crystal; symmetry; method; shear modulus [GPa]; Young's modulus [GPa]
Ta2NiAl3; P63/mmc; r²SCAN; 131; 318
tetragonal Ba2Nb7O8F2; No. 139; r²SCAN; 74; 190
Li3Ag2AuGa6O12; C2/m; r²SCAN; 62; 163
KDyTe2; R-3m; r2SCAN+rVV10; 21; 52
orthorhombic Na2GaF5; No. 63; r²SCAN; 10; 29
trigonal CsTh2Sb3; No. 164; r²SCAN; 20; 51
W3GaSi5; C2; r²SCAN; 167; 402
rhombohedral Zr2Be2Sb; No. 166; r²SCAN; 56; 145
cubic ScHf3N4; No. 221; DFT-LDA; 192; 472
triclinic Ni7Pd3Au2; No. 2; r²SCAN; 43; 118
orthorhombic CrO(PO4); No. 62; r²SCAN; 33; 77
tetragonal Re3MnGa2Al2Si4; No. 99; r²SCAN; 163; 389
VSbO5; P21; r2SCAN+U+rVV10; 41; 91
triclinic Zr3O3N2; No. 2; r²SCAN; 64; 169
orthorhombic CdSnO3 (cadmium metastannate); No. 62; r²SCAN; 83; 216
rhombohedral V16Cd8C11; No. 166; GGA-PBEsol; 98; 245